DFT results

## pyridine adsorbed on AlN(0001), with NH2 on three in four of the top Al atoms and NH3 on the rest, 1.00 intact molecules per nm²
r2SCAN+rVV10 results
remark: not checked against measurements; the slab has an unscreened polarization field
adsorption energy, negative when adsorption is favourable: -0.53 eV

## monoclinic ZrO2, barium substitutional on zirconium
r2SCAN with HSE06 band edges + a polaron self-interaction correction results
remark: such peaks were too low in GaN
vertical emission energy for radiative electron capture by the -1 state: 2.32 eV

## aqueous conversion of [Bi(HO2)2(H2O2)(OH)] (distorted seesaw, singlet, ligand bound by 2 O and 1 OH, protonated at O ×3 and coordinated O) to [Bi(HO2)2(H2O2)(OH)(H2O)] (square pyramidal, singlet, ligand bound by 2 O and 1 OH, protonated at O ×3 and coordinated O), balanced by liquid water; ligand, in any protonation state: peroxide
PBE0-D3(BJ)/SMD//B3LYP-D4 with no outer waters results
remark: not checked against measurements
standard Gibbs free energy change at 25 °C: 14.6 kJ/mol

## ZnInGaO4 [R3m], lanthanum substitutional on zinc
HSE06 results
shortest La–O separation, defect charge +1: 2.20 Å
off-centre displacement of the La atom at charge +1: 0.11 Å